compound; case; theory; remark; result
bare Mo(110); "surface Mo atom (bonded to 10 Mo, and to O of the adsorbate; 0.1 Å above the adsorbate-free surface's top heavy atom) beside intact adsorbed SiMe3(OMe), coverage 0.89 per nm²"; PBEsol ΔSCF on r²SCAN+rVV10 geometries; its lab check passed, but had no case like this; "Mo 3d5/2 core-level binding energy (CLBE, Fermi-level reference, aligned to one measured peak) 227.85 eV; EB(Mo 3d5/2) − EB(substrate Mo 3d5/2) -0.04 eV"
(101)-oriented α-cristobalite SiO2 with a single-silanol surface concentration of 4.9 × 10¹⁴ cm⁻²; "Mo atom (in Cl3HMoS; bonded to 3 Cl and S, and to O of the surface) of the adsorbed product of the step O-MoCl4* + H2S → O-MoCl3(SH)* + HCl (earlier: MoCl5 binds at O-H and loses Cl as HCl), 0.61 nm⁻² coverage"; HSE06 ΔSCF on r²SCAN+rVV10 geometries; "its lab check passed, but had no case like this; its calibration, in a metal, may not carry over; the product may have lower forms; less sure, as electrons probably drifted into a level that the hole pulls down; about the mean of a spin-split line; functionals disagree widely; less sure for a transition metal in a compound"; Mo 3d5/2 XPS binding energy referred to the vacuum level of the surface before adsorption and calibrated to a single measured peak 238.86 eV
clean (111) surface of rhodium; "Mo atom (in F5Mo; bonded to 5 F, and to Rh of the surface) of the adsorbed product of the step MoF6 → MoF5* + F*, 1.01 nm⁻² coverage"; PBEsol ΔSCF on r²SCAN+rVV10 geometries; "its lab check passed, but had no case like this; its calibration, in a metal, may not carry over; the product may have lower forms; less sure for a transition metal in a compound"; Mo 3d5/2 core-level binding energy (CLBE, Fermi-level reference, aligned to one measured peak) 230.25 eV
Ru(0001)-(2×2) with 0.25 ML of O in hcp sites; "Mo atom (in ClMoO2; bonded to 2 O and Cl, and to O of the surface) of the adsorbed product of the step MoO2Cl2 → MoO2Cl* + Cl*, 0.99 nm⁻² coverage"; RPBE ΔSCF on r²SCAN+rVV10 geometries; "its lab check passed, but had no case like this; its calibration, in a metal, may not carry over; the product may have lower forms; less sure for a transition metal in a compound"; Mo 3d5/2 core-level binding energy (CLBE, Fermi-level reference, aligned to one measured peak) 229.80 eV
pristine NiAl (110) facet; "Mo atom (in C5MoO5; bonded to 5 C, and to 2 Ni and 2 Al of the surface) of reacted Mo(CO)6 (split into C5MoO5 (on Al and Ni) and CO (on Ni)), 1.08 nm⁻² coverage"; RPBE ΔSCF on r²SCAN+rVV10 geometries; "its lab check passed, but had no case like this; its calibration, in a metal, may not carry over; other products may be lower; less sure for a transition metal in a compound"; Mo 3d5/2 core-level binding energy (CLBE, Fermi-level reference, aligned to one measured peak) 228.25 eV
GaN(10-10) with one NH2 adsorbed at each top-layer Ga site and one H at each top-layer N site; "Mo atom (in ClMoO2; bonded to 2 O and Cl, and to 2 N of the surface) of the adsorbed product of the step N-H* + MoO2Cl2 → N-MoO2Cl* + HCl, 1.01 nm⁻² coverage"; PBEsol ΔSCF on r²SCAN+rVV10 geometries; "its lab check passed, but had no case like this; its calibration, in a metal, may not carry over; the product may have lower forms; less sure, as electrons probably drifted into a level that the hole pulls down; functionals disagree widely; less sure for a transition metal in a compound"; Mo 3d5/2 XPS binding energy referred to the vacuum level of the surface before adsorption and calibrated to a single measured peak 235.30 eV
bare Co(0001); Mo atom (bonded to 6 C, and to 2 Co of the surface) of intact adsorbed Mo(CO)6, coverage 1.19 per nm²; PBEsol ΔSCF on r²SCAN+rVV10 geometries; "its lab check passed, but had no case like this; its calibration, in a metal, may not carry over; at best metastable, as a reacted form is lower; less sure for a transition metal in a compound"; Mo 3d5/2 core-level binding energy (CLBE, Fermi-level reference, aligned to one measured peak) 227.84 eV
clean C54 TiSi2(001) surface; Mo atom (bonded to 6 F, and to 2 Si of the surface) of intact adsorbed MoF6, 0.64 nm⁻² coverage; PBEsol ΔSCF on r²SCAN+rVV10 geometries; "its lab check passed, but had no case like this; the thin slab distorts; the surface is metastable, as it has a lower form; partly dissociated, with a bond stretched by over 18%; its calibration, in a metal, may not carry over; at best metastable, as a reacted form is lower; a bond of the surface opens; less sure for a transition metal in a compound"; Mo 3d5/2 core-level binding energy (CLBE, Fermi-level reference, aligned to one measured peak) 229.11 eV
hydroxylated monoclinic HfO2(-111) surface (2.3 terminal OH/nm², 2.3 bridging OH/nm²); "Mo atom (in ClMoO2; bonded to 2 O and Cl, and to 2 O of the surface) of the adsorbed product of the step O-H* + MoO2Cl2 → O-MoO2Cl* + HCl, 0.76 nm⁻² coverage"; HSE06 ΔSCF on r²SCAN+rVV10 geometries; "its lab check passed, but had no case like this; its calibration, in a metal, may not carry over; the product may have lower forms; less sure, as electrons probably drifted into a level that the hole pulls down; functionals disagree widely; less sure for a transition metal in a compound"; Mo 3d5/2 XPS binding energy referred to the vacuum level of the surface before adsorption and calibrated to a single measured peak 238.67 eV
bare monoclinic-phase ZrO2 (-111) substrate; "Mo atom (in ClMoO2; bonded to 2 O and Cl, and to 2 O of the surface) of the adsorbed product of the step MoO2Cl2 → MoO2Cl* + Cl*, 0.75 nm⁻² coverage"; r²SCAN ΔSCF on r²SCAN+rVV10 geometries; "its lab check passed, but had no case like this; its calibration, in a metal, may not carry over; the product may have lower forms; less sure, as electrons probably drifted into a level that the hole pulls down; functionals disagree widely; less sure for a transition metal in a compound"; Mo 3d5/2 XPS binding energy referred to the vacuum level of the surface before adsorption and calibrated to a single measured peak 237.97 eV
Ir(111), with a quarter layer of O in fcc hollows (2×2); Mo atom (bonded to 5 C and O, and to O of the surface) of intact adsorbed Mo(CO)6, coverage 0.98 per nm²; PBEsol ΔSCF on r²SCAN+rVV10 geometries; "its lab check passed, but had no case like this; partly dissociated, with a bond stretched by over 18%; its calibration, in a metal, may not carry over; at best metastable, as a reacted form is lower; a bond of the surface opens; less sure for a transition metal in a compound"; Mo 3d5/2 core-level binding energy (CLBE, Fermi-level reference, aligned to one measured peak) 228.06 eV
metal-insulator-metal stack (amorphous Al2O3, Mo(110) electrodes, O excess of 6.2 atoms/nm²); "Mo atom (bonded to 2 O at 2.06 to 2.34 Å and 9 Mo at 2.58 to 3.23 Å; in the electrode's outer plane) in a stack"; PBEsol ΔSCF on r²SCAN geometries; "atoms' shifts narrowly missed their lab check; one small model of the interface; the stack has a lower, rebuilt form"; "Mo 3d5/2 core-electron binding energy (CEBE) from the Fermi level, with one-line calibration to experiment 228.18 eV; Mo 3d chemical shift from the mean binding energy in the electrode interior 0.05 eV; initial-state ΔBE(Mo 3d) vs. mean line in the electrode interior 0.12 eV; final-state term of ΔEB(Mo 3d) relative to the mean EB in the electrode interior -0.07 eV"